Simulation summary

perovskite-structured BaSnO₃, I4/mcm, cell relaxed at zero pressure, pseudocubic frame with a ≤ b ≤ c | DFT-LDA (remark: not checked against measurements; its symmetry isn't settled) | mean angle subtended at a shared anion by adjacent octahedral cations: 176.6 deg
amorphous SiOₓ with x = 1.75 (modelled as Si40O70), reaction Si-O + NH3 → Si-NH2 + H-O of one molecule with one Si-O bond, at one 1.63 Å bond picked for a low transition state, with the attacked Si bonded to 4 O, and the leaving O to 2 Si at an angle of 137° to the bond | r²SCAN+rVV10 (remark: this method missed its lab check on reaction energies; the glass is a bond-switching model) | reaction Gibbs energy at 25 °C and 1 bar partial pressure of each gas: 0.53 eV | reaction Gibbs energy at 400 °C and 1 bar partial pressure of each gas: 1.13 eV | reaction Gibbs energy at 900 °C and 1 bar partial pressure of each gas: 1.87 eV
amorphous gallium-zinc oxide (1:2 Ga:Zn), Zn atom (bonded to 5 O; 2.59 Å from the defect) at an O vacancy (charge +2; the missing O was bonded to 4 Zn; nearest metals Zn at 2.2 Å, Zn at 2.6 Å, Zn at 3.0 Å, Ga at 3.1 Å and Zn at 3.2 Å) | r2SCAN meta-GGA (remark: not checked against measurements; a learned potential made the glass; without the cell's charged background, about 0.2 eV higher per unit of positive charge; with the core hole its sign may differ) | initial-state zinc 1s core-electron binding energy minus its mean value in the film without defects: 0.51 eV | initial-state Zn 1s core-level binding energy shift relative to the same atom in the defect-free structure: 0.19 eV
clean (101̄0) surface of InN, neutral Si atom on In's site, slab model with a 1.61 nm² lateral cell | RPBE//r²SCAN+rVV10 (remark: r2SCAN+rVV10 missed its lab check) | segregation energy from the sixth atomic layer to the top atomic layer, negative if favourable: -0.14 eV | total-energy difference E_2nd layer − E_6th layer: -0.87 eV | ΔE_seg from layer 6 to layer 3, negative when the atom prefers layer 3: -0.06 eV | energy change on moving the atom from the sixth to the fourth layer: -0.15 eV
the reaction Mo(cyclo[CCHCHCHCH])(CH2CHCH2)(CO)2* → Mo(CH2CHCH2)(CO)2* + cyclo[CCHCHCHCH]* on Mo(110) | rev-vdW-DF2 (remark: this method puts whole depositions too far uphill) | ΔE_rxn (species adsorbed separately): -0.18 eV
TiN (space group Fm-3m), step along [010] on the (100) surface, unreconstructed, one layer high, from the vicinal (201) surface with terraces 4.2 Å wide, for the Ti atom with 5 neighbours within 2.53 Å | GGA-PBEsol | displacement Δz from the ideal bulk site along the outward normal of the vicinal surface: -0.12 Å | average relative bond-length change Δd/d_bulk: -1.8 % | centre of gravity of the occupied d states referenced to the Fermi energy: -3.48 eV
amorphous indium-gallium oxide (1:5 In:Ga), O atom (neighbours Ga at 1.82 Å (which has 3 O), In at 2.14 Å (5 O), In at 2.20 Å (5 O), Ga at 2.34 Å (5 O); 3.16 Å from the defect) at an O vacancy (charge +1; the missing O was bonded to 1 In and 2 Ga; nearest metals Ga at 1.7 Å, In at 1.9 Å, Ga at 2.3 Å, Ga at 3.2 Å and Ga at 3.4 Å) | LAK on r²SCAN geometries (remark: not checked against measurements; a learned potential made the glass; this form is never the stable one in HSE06) | A_iso(¹⁷O): -39.5 MHz | ¹⁷O hyperfine coupling A_xx (smallest-magnitude principal value): -27.9 MHz | ¹⁷O hyperfine tensor eigenvalue of second-largest magnitude: -28.1 MHz | largest-magnitude principal value of the ¹⁷O hyperfine tensor: -62.4 MHz
clean CoO(100) surface, top Co atom (originally bonded to 5 O) carrying 1 HCOO (the surface has 1 H on its O atoms), periodic surface cell, 1.42 nm² in area | r²SCAN+rVV10 | Bader partial charge on the cobalt atom: 1.34 e | combined Bader charge of the ligands: -0.76 e | outward movement of the Co atom: 0.13 Å | smallest bond length linking the cobalt atom to the surface: 2.06 Å | number of surface atoms still bonded to the Co atom: 4
a single Ta adatom on Cu(110) | r²SCAN+rVV10 (remark: this method missed its lab check on metal adatoms; the adatom is metastable, as it's lower once it enters or rearranges the surface) | adatom binding energy relative to the free atom (negative = bound): -5.263 eV
aqueous conversion of [Ti(OH)₄(H₂O)₂] and C₇H₆O₃ into [Ti(C₇H₄O₃)(OH)₂(H₂O)₂] with elimination of 2 H₂O, ligand, in any protonation state: salicylate | LC-ωPBE-D3(BJ)/SMD//B3LYP-D4 with no outer waters (remark: not checked against measurements, and ωB97M-V/SMD's mean absolute error on binding constants is 8.1 log units) | decimal logarithm of the equilibrium constant K at 25 °C: 8.2
the gas-phase reaction SnCl4(thf) → SnCl4 + THF, thf: tetrahydrofuran | r²SCAN-D4//PBE0-D3(BJ) (remark: not checked against measurements) | bond dissociation enthalpy at 298 K: 51.7 kJ/mol
SiO2 on Si(110), Si dangling bond (backed by three Si, a centre of the Pb family) near the interface, 0.7 Å into the Si from interface 2, total charge 0, reaction: Si• + HF → Si-F + H | r2SCAN meta-GGA (remark: one path at one site in one model; the released atom ends up bonded, not free; an end point may not be fully relaxed; more than one step, with one saddle converged; not checked against measurements) | reverse reaction barrier: 1.04 eV
Cu₃Al (space group Pmmn), Al-rich by 0.2 at.%, lattice parameter a smaller than b | RPBE + transition-state theory with r²SCAN vibrations (remark: the same calculation in r2SCAN missed its lab check on diffusion in compounds; leaves out a mechanism that could be faster; a lower path may exist) | local Arrhenius slope −k_B ∂ln D/∂(1/T) at 300 °C for net-transport, non-tracer D of whole formula units along c: 1.57 eV | common logarithm of the c-axis net-transport diffusivity (not the tracer value) of whole formula units in cm²/s at 100 °C: -24.1 | common logarithm of the c-axis net-transport diffusivity (not the tracer value) of whole formula units in cm²/s at 300 °C: -17.0 | common logarithm of the c-axis net-transport diffusivity (not the tracer value) of whole formula units in cm²/s at 400 °C: -14.9
bare RuAl(110), surface Ru atom (bonded to 6 Al and 4 Ru, and to N of the adsorbate; 0.2 Å above the adsorbate-free surface's top heavy atom) beside reacted N2O (split into N2 (on Ru) and O (on Al and Ru)), coverage 1.00 per nm² | PBEsol ΔSCF on r²SCAN+rVV10 geometries (remark: its lab check passed, but had no case like this; its calibration, in a metal, may not carry over; other products may be lower) | ruthenium 3d5/2 electron binding energy below the Fermi level after calibration against a single experimental peak: 279.12 eV
interstitial hydrogen in amorphous indium gallium zinc oxide (In:Ga:Zn = 2:1:1), mean across sites, E_F at CBM, reservoir ½H₂ | HSE06 (relaxed in HSE06) (remark: a learned potential made the glass; not checked against measurements) | E_form, charge state +1: -0.76 eV | formation energy in charge state -1 (hydride configurations only for charge -1): 1.22 eV
gaseous AlPhCl, name: chloro(phenyl)aluminium | ωB97X-D3(BJ) | Hirshfeld charge on Al: 0.38 e | Hirshfeld charge on the phenyl ligand: -0.15 e | Hirshfeld charge on Cl: -0.23 e | Hirshfeld spin population ρ_spin(Al): 0.78 | Hirshfeld spin population on the phenyl ligand: 0.14 | Hirshfeld spin population ρ_spin(Cl): 0.08
elementary step CH₄* → CH₃* + H* on the Ru/Si-terminated (110) surface of RuSi in the CsCl structure type | r²SCAN+rVV10//rev-vdW-DF2 (remark: not checked against measurements) | ΔE_rxn (species adsorbed separately): 0.54 eV
NH₂ on MeCp-covered Ir(111) (MeCp coverage 1.9 nm⁻²), slab area 1.61 × 10⁻¹⁴ cm² per cell | rev-vdW-DF2 | shortest interfacial N–Ir bond, adsorbate N to surface Ir: 2.10 Å | adsorbate N–H bond length: 1.02 Å
hydrolysis of the Si–Cl bond in SiH₂(SiH₃)–Cl (a cluster model of halogen-etched silicon) in aqueous solution, associative reaction in pure water with 3 more waters included explicitly | ωB97M-V/C-PCM//B3LYP-D4 (remark: this method missed its lab check; the change with temperature is unreliable; rough, as its top isn't a saddle) | log₁₀(k_TST/s⁻¹) per bond (pure H₂O, 80 °C): 8.1 | log₁₀(k_TST/s⁻¹) per bond (pure H₂O, 160 °C): 7.6
gaseous SnCl(NMe2)2, name: chlorobis(dimethylamido)tin | binary-encounter-Bethe (BEB) theory on Hartree-Fock orbitals with an ωB97M-V threshold (remark: not checked against measurements; its ionization threshold is unsure) | total ionisation cross section σ_ion for 8 eV electrons: 0.0727 Å² | total ionisation cross section σ_ion for 10 eV electrons: 0.479 Å² | total ionisation cross section σ_ion for 12 eV electrons: 1.22 Å² | total ionisation cross section σ_ion for 15 eV electrons: 3.33 Å² | total ionisation cross section σ_ion for 20 eV electrons: 8.12 Å² | total ionisation cross section σ_ion for 30 eV electrons: 15.2 Å²
bare Ru(0001), reaction TiCl4 → TiCl3* + Cl* at a full inhibitor layer of bis(dimethylamino)dimethylsilane (bound by SiMe2(NMe2)2 → SiC6H17N2* + ½ H2; 1.9 per nm²), less one molecule per cell,, 1.57 nm² cell, gas at 10 Pa | transition-state theory on optB88-vdW//r²SCAN+rVV10 (remark: not checked against measurements; the product can fall back, so it assumes a further step that takes 1 s; with estimated vibrations) | log₁₀ of the net reaction rate per surface site (s⁻¹) at 150 °C, side reactions ignored: 1.2 | log₁₀ of the net reaction rate per surface site (s⁻¹) at 250 °C, side reactions ignored: 1.1 | log₁₀ of the net reaction rate per surface site (s⁻¹) at 350 °C, side reactions ignored: 1.1
β-Si₃N₄(0001) with mixed OH/NH termination (6.0 and 6.0 groups per nm², respectively), aniline adsorbed, 1.50 nm² of surface per supercell | transition-state theory on ωB97M-V//r²SCAN+rVV10 (remark: not checked against measurements; the slab has a lower form) | Arrhenius activation energy E_a,des for desorption of the intact molecule, T = 250 °C: 0.68 eV | log10 of the first-order rate constant for molecular desorption in s⁻¹ at 150 °C: 8.9 | log10 of the first-order rate constant for molecular desorption in s⁻¹ at 250 °C: 10.5 | log10 of the first-order rate constant for molecular desorption in s⁻¹ at 350 °C: 11.5 | log10 of the first-order rate constant for molecular desorption in s⁻¹ at 450 °C: 12.3
Mg-substituted m-phase HfO₂ (P21/c) with a Mg cation fraction of 6.25% and a compensating O-vacancy fraction of 3.12%, film constrained in plane to the (111) net of the polar phase, biaxially strained by 0%, own lowest-energy orientation, alloy modeled by one Hf₃₀Mg₂O₆₂ SQS | r²SCAN+rVV10 (remark: not checked against measurements; the monoclinic phase is strongly distorted) | pseudocubic lattice parameter, shortest axis: 5.050 Å | intermediate pseudocubic lattice parameter: 5.141 Å | longest pseudocubic lattice constant: 5.337 Å
T-phase (P42/nmc) Hf₀.₅Zr₀.₅O₂ (001) film with 6 layers of metal ions and vacuum on both sides, (hkl) in the 3.6 × 3.6 × 5.2 Å cell setting, Hf/Zr ordered in alternate planes, 2×1 in-plane supercell, no adsorbates | r²SCAN on r²SCAN+rVV10 geometries (remark: not checked against measurements; it may have no barrier to the lower form; only metastable) | surface energy σ (mean of both faces): 1.4 J/m2 | E_rel (reference: bulk monoclinic P21/c): 494.1 meV per cation | absolute vacuum-level difference between the two surfaces: 0.00 eV
Ag_Pd substitutional impurity in unsupported 2D penta-PdSe₂ | rev-vdW-DF2 (remark: such values missed their lab check) | (0/+) CTL above the VBM: 0.14 eV | (0/+) CTL below the CBM: 1.25 eV | vacuum-referenced (+1/0) charge transition level: -5.46 eV | (-/0) CTL above the VBM: 1.35 eV | (-/0) CTL below the CBM: 0.04 eV | vacuum-referenced (0/-1) charge transition level: -4.25 eV
yttrium-doped monoclinic HfO₂, S.G. P21/c, 6.25% cation-site doping, O-site vacancies 1.56% compensating and 1.56% uncompensated, fully relaxed Hf₃₀Y₂O₆₂ supercell, one special quasi-random structure | HSE06 on r²SCAN+rVV10 geometries (remark: not checked against measurements) | highest occupied energy level vs. that of the polar Pca2_1 polymorph, aligned on the anions: -0.19 eV | lowest unoccupied level relative to that of the polar Pca21 phase, aligned at the anions: -0.05 eV
BaPb3-type YAl₃, crystal structure from r2SCAN | r²SCAN + Boltzmann transport with a constant mean free path (remark: this method missed its lab check; the mean Hall coefficient's sign depends on the scattering that is assumed; the bands' parts of the mean Hall coefficient nearly cancel, so unequal scattering could change even its sign) | ordinary R_H (B ∥ a, B → 0, 295 K): 3.06 ×10⁻¹⁰ m³/C | low-field ordinary Hall coeff. (295 K, B ∥ c, n-type negative): -5.85 ×10⁻¹⁰ m³/C | ordinary R_H at 295 K (low-field limit, directional average, negative if electron-like): 0.092 ×10⁻¹⁰ m³/C
single O₂ molecule on freestanding graphene with a pore formed by removing one six-carbon ring and substituting N for the 6 edge atoms, physisorbed | r²SCAN+rVV10 | maximum atomic displacement Δr_max within the membrane: 0.02 Å | net spin magnetisation: 2 μ_B
CdTe (space group F4̄3m), substitutional Cu on the Cd site at the (111) intrinsic stacking fault, defect charge of -1 | r2SCAN meta-GGA | Q_Bader(Cu), site nearest the fault plane: 0.25 e | d_min(Cu–X) at the site nearest the fault plane, X = any neighboring atom: 2.614 Å | net atomic charge of Cu from Bader analysis, far from the fault: 0.25 e | distance between Cu and its closest neighboring atom, far from the fault: 2.61 Å
dissociation of adsorbed C₂H₄ into 2 adsorbed CH₂ on W(110) | rev-vdW-DF2 (remark: not checked against measurements) | ΔE_rxn (species adsorbed separately): -0.39 eV
loss of F⁻ from gaseous ReF₃⁻ to give ReF₂ | ωB97M-V//ωB97X-D3(BJ) (remark: not checked against measurements) | reaction energy for dissociation at 0 K: 3.37 eV
one palladium atom on free-standing monolayer 1H-MoSe₂ with a vacancy of one molybdenum and three of its selenium neighbours (cut from the upper face), at the top of the penetration barrier | r²SCAN+rVV10 | z coordinate relative to the sheet's mid-plane: -1.32 Å | atoms-in-molecules (AIM) charge on Pd: -0.04 e | atomic moment of palladium by Hirshfeld analysis: 0.05 μ_B | M_tot: 0 μ_B | closest Pd–Se distance: 2.39 Å | closest Pd–Mo distance: 2.68 Å